Calculated properties

Q: What does HSE06 ΔSCF on r2SCAN geometries give for an O atom (of a hydroxyl; neighbours Zn at 1.94 Å (which has 4 O), In at 2.13 Å (3 O); H at 0.979 Å; 0.98 Å from the defect) at interstitial H (charge -1; as a hydroxyl; nearest metals Zn at 2.6 Å, In at 2.7 Å, Ga at 2.8 Å, Zn at 2.8 Å and In at 2.8 Å) in amorphous mixed oxide of indium, gallium and zinc in the atomic proportions 5:1:6 (remark: a learned potential made the glass; it may ionize in a larger cell; metals trap two of the electrons, and in HSE06 such forms are almost never as stable as charge +1; without the cell's charged background, about 0.2 eV higher per unit of positive charge)?
A: The core-level O 1s binding-energy shift (relative to its element's mean in the defect-free film) is 0.73 eV.

Task: estimate the rev-vdW-DF2 result for the band of the O-H stretch of hydrogen-bonded OH bonded to Si (the higher in wavenumber of 2 such; one mode per cell) at the reacting site after the step Ge-O-H* + Hf(NMe2)4 → Ge-O-Hf(NMe2)3* + HNMe2 (earlier: GeCl4 binds at O-H and loses Cl as HCl, then H2O replaces the grafted group's Cl with OH, releasing HCl (three times)) on α-cristobalite SiO2(101) slab bearing 4.9 single silanols (≡Si-OH) per square nanometer of surface (1.6 nm² surface cell) (remark: not checked against measurements; the product may have lower forms).
Answer: infrared intensity (per cell, field normal to the surface) 210 km/mol

Task: estimate the DFT (PBEsol) result for a single layer of SnS-type GeSe (at +4% biaxial strain, in a form that is relaxed from a start with the two planes slid opposite ways, and the metals close together between the chalcogens, on the polar form's lattice) (remark: not checked against measurements; the gap closes, so it's sensitive to the k-mesh).
Answer: energy relative to the polar form 114.41 meV per 4-atom cell

Task: estimate the r2SCAN meta-GGA result for N on O's site in HfZrO4 (Pc) (on the O site with 2 Hf + 2 Zr neighbours at a mean 2.19 Å, net spin 0 μB at charge +5 and 1 μB at charge +4, in a metastable form at charge +5) (remark: it has rearranged away from the named sites; one charge is never the lowest (negative U); an unsure charge correction; one charge would lose its carrier to a band; a lower structure may be missing).
Answer: mass-weighted displacement ΔQ between the charge states (+5/+4) 2.65 amu^½ Å and largest displacement of an atom between the charge states (+5/+4) 0.16 Å

Q: What does rev-vdW-DF2 give for Al(acac) adsorbed on Al-terminated NiAl(100) (acac: acetylacetonate)?
A: The net Bader charge on the adsorbate is -1.65 e, the work function change on adsorption (one adsorbate per 1.0 nm²) is -0.62 eV and the highest harmonic wavenumber of the adsorbate is 3054 cm-1.

Task: estimate the r2SCAN on r2SCAN+rVV10 geometries result for the reaction Si-Si + CH3OH → Si-OCH3 + H-Si of one molecule with one Si-Si bond in hydrogenated amorphous Si network (H12Si108) in which 10% of the atoms are H (one 2.47 Å Si–Si′ bond selected for low TS energy, attacked Si with 4 Si nearest neighbors, leaving Si′ with 4, ∠Si–Si′–Si = 102°, 104°, 135° from this bond) (remark: barely checked against measurements; a learned potential made the glass; other bonds change too; some cells of the glass have a lower form; probably about 0.2 eV too low, to judge by coupled cluster on molecules; the highest of 3 saddles).
Answer: transition-state energy (relative to the free gas and the empty glass) 0.93 eV

Task: estimate the r2SCAN meta-GGA result for an O atom (bonded to 4 In; 3.86 Å from the defect) at interstitial H (charge -1; as a hydroxyl; nearest metals In at 2.3 Å, In at 2.6 Å, In at 2.7 Å, In at 2.9 Å and In at 3.0 Å) in amorphous In2O3 (remark: not checked against measurements; a learned potential made the glass; metals trap two of the electrons, and in HSE06 such forms are almost never as stable as charge +1; includes a lasting rearrangement of the glass; without the cell's charged background, about 0.2 eV higher per unit of positive charge; with the core hole its sign may differ).
Answer: initial-state O 1s binding-energy shift (relative to its element's mean in the defect-free film) 0.14 eV and initial-state O 1s binding-energy shift (relative to the same atom without the defect) 0.14 eV

Q: What does HSE06 ΔSCF on r2SCAN+rVV10 geometries give for an F atom (bonded to Mo, and to Ga of the surface; F-Mo 2.11 Å, F-surface Ga 2.04 Å; one of 2 alike) of intact adsorbed MoF6 on bare GaN(10-10) surface (areal coverage of 1.01 per square nanometer) (remark: not checked against measurements)?
A: The core-level F 1s binding-energy shift (relative to F bonded to Mo in gaseous MoF6) is -3.66 eV.

Task: estimate the PBEsol on HSE06 geometries result for a nearest-neighbor Ga(Al)–V(O) pair in alpha-aluminum(III) oxide (R-3c) (charge +1, spin 1/2, about C1 symmetry, nucleus: Al with 5 O at 1.83 to 1.94 Å, 3.3 Å from the atom with the most spin) (remark: this charge is never the stable one).
Answer: quadrupole coupling eQVzz/h of ²⁷Al 8.04 MHz and net spin on the atom (in its Voronoi cell) 0.144 electrons

Task: estimate the r2SCAN+rVV10 result for the removal of one surface atom as Pd(g) on Pd(111) + 7.6 Br/nm² (adsorbed on the bare surface) (0.79 nm² supercell) (remark: not checked against measurements; a rebuilt layer, which a real surface needn't reach; an upper bound; its electronic state is in doubt; r2SCAN+rVV10's magnetism here may be an artefact).
Answer: removal energy (at the easiest site found, with any ligands taken from the surface) 4.83 eV

Q: What does r2SCAN+rVV10 give for the band of the antisymmetric Si-C stretch of CH3 bonded to Si (mixed with the rock of CH3 bonded to Si; 2 modes per cell) at the reacting site after the step O-H* + SiMe3Cl → O-SiMe3* + HCl on (-111) facet of monoclinic HfO2 hydroxylated to 2.3 terminal and 2.3 bridging OH sites per nm² (1.3 nm² surface cell) (remark: such values missed their lab check in r2SCAN+rVV10; the product may have lower forms)?
A: The harmonic wavenumber (intensity-weighted mean) is 680 cm-1 and the harmonic wavenumber with D in place of H is 554 cm-1.

Q: What does TASK on r2SCAN geometries give for In-doped 3C-SiC (F-43m) with 3.7% of the C sites substituted (1.8×10²¹ cm⁻³) (periodically repeated neutral dopants, lattice constants fixed at the undoped r2SCAN values, no SOC) (remark: the same calculation in HSE06 missed its lab check)?
A: The calculated change in the band gap on doping (between the host-like band edges) is 0.246 eV.

Task: estimate the HSE06 on r2SCAN+rVV10 geometries result for Hf-substituted perovskite SrZrO3 (6 Hf on Zr sites per 8 formula units) (SG P21/m, 1 SQS cell, unstressed) (remark: not checked against measurements).
Answer: calculated band gap 5.67 eV

Q: What does HSE06 on r2SCAN geometries give for a Zn atom (bonded to 4 O; 2.62 Å from the defect) at an O vacancy holding one H (charge -1; as H on metal; the missing O was bonded to 1 Ga and 3 Zn; nearest metals Zn at 1.5 Å, Ga at 1.7 Å, Zn at 2.0 Å, Zn at 2.3 Å and Ga at 3.5 Å) in amorphous mixed oxide of indium, gallium and zinc in the atomic proportions 1:3:6 (remark: such values missed their lab check; a learned potential made the glass; metals trap two of the electrons, and in HSE06 such forms are almost never as stable as charge +1)?
A: The quadrupole coupling C_Q of ⁶⁷Zn is 22.2 MHz.

Q: What does DFT-LDA give for monolayer α-In2Se3-type Al2SSe2 whose planes run S, Al, Se, Al, Se from the bottom (reference: polar form with bottom tetrahedral metal, AbCaB configuration with both cations octahedral and the middle anion centred, at its own equilibrium lattice constant) (remark: not checked against measurements)?
A: The energy relative to the polar form is 3.70 meV per 5-atom cell.

Q: What does HSE06 on r2SCAN geometries give for an O atom (bonded to 3 In and 1 Ga at 1.91 to 2.30 Å) in non-crystalline In-Ga oxide of metal composition In:Ga = 2:1 (melt-quench model no. 5, without defects) (remark: such values missed their lab check; a learned potential made the glass)?
A: The quadrupole coupling C_Q of ¹⁷O is -3.62 MHz.

Task: estimate the rev-vdW-DF2 result for the reaction ZrCp2* + H* → Zr(Cp)* + CpH* on Al-terminated D023-ZrAl3(110) (remark: this method missed its lab check; the path may rise further; only an estimate, as no saddle converged).
Answer: activation barrier from the separately adsorbed reactants 1.30 eV

Task: estimate the HSE06 hybrid DFT result for a nearest-neighbor P(Si)–V(O) pair in zircon-type ZrSiO4 (charge 0, spin 1/2, about Cs symmetry, nucleus: Si with 4 O at 1.62 to 1.63 Å, 7.3 Å from the atom with the most spin) (remark: the isotropic part lacks core polarization).
Answer: isotropic ²⁹Si hyperfine coupling a -7.07 MHz and axial ²⁹Si hyperfine coupling b (A∥ = a + 2b) -0.45 MHz

Task: estimate the rev-vdW-DF2 result for transfer of CH3O from adsorbed Hf(CH3O) to the Hf/N-terminated HfN(100) surface, leaving Hf* (remark: this method missed its lab check).
Answer: activation barrier from the adsorbed reactant 1.35 eV

Task: estimate the rev-vdW-DF2 result for a single nickel adatom on the fluorine-terminated (111) surface of silicon (one fluorine atom per top-layer atom) (remark: the same calculation in r2SCAN+rVV10 missed its lab check on barriers; it lies within the top layers, so is no ordinary adatom; the saddle lies beneath the surface; an idealized termination).
Answer: hopping diffusion barrier in the easiest direction 0.179 eV

Task: estimate the r2SCAN+rVV10 result for the reaction Al-O + H2 → Al-H + H-O of one molecule with one Al-O bond in amorphous HfAl2O5 (at one 1.73 Å bond picked for a low product, with the attacked Al bonded to 4 O, and the leaving O to 3 Al at angles of 116° and 125° to the bond) (remark: this method missed its lab check on reaction energies; a learned potential made the glass; other bonds change too; the search is unsure in glasses with a metal; the attacked bond doesn't fully break).
Answer: reaction energy (from the free gas and the empty glass, negative if favourable) 0.62 eV

Q: What does r2SCAN + harmonic transition-state theory give for B(i) diffusion in zirconium disilicide (Cmcm) (resting configuration: B substituting for Si, displaced Si atom pushed off its site, minimum-diffusivity direction [010]) (remark: not checked against measurements; one saddle of the network is mostly a move of host atoms, with an assumed prefactor; an unconverged hop may be higher; most of the impurity would be trapped at vacancies, so a measured diffusivity would be lower)?
A: The log10 of the diffusivity in m²/s (100 °C) is -22.8, the log10 of the diffusivity in m²/s (400 °C) is -15.4, the log10 of the diffusivity in m²/s (800 °C) is -12.0, the activation energy of diffusion (Arrhenius slope at 400 °C) is 1.23 eV and the log10 of the diffusion prefactor D0 in m²/s (400 °C) is -6.2.

Q: What does r2SCAN meta-GGA give for Fe migration by the interstitial mechanism in Si2N2O (Cmc21) (path: the lowest for long-range travel along one line, charge +2) (remark: not checked against measurements)?
A: The migration barrier is 0.64 eV and the migration volume (positive if pressure raises the barrier) is 10.5 Å³.

Task: estimate the PBEsol on HSE06 geometries result for a nearest-neighbor Be(Si)–Sc(Si) pair in 4H-carborundum (4H polytype, charge 0, spin 1/2, on the quasi-cubic site of Si and the quasi-cubic site of Si, about C1 symmetry, nucleus: C with 4 Si at 1.88 to 1.89 Å, 2.88 Å from the atom with the most spin).
Answer: isotropic ¹³C hyperfine coupling a 9.64 MHz, axial ¹³C hyperfine coupling b (A∥ = a + 2b) 3.75 MHz and net spin on the atom (in its Voronoi cell) 0.035 electrons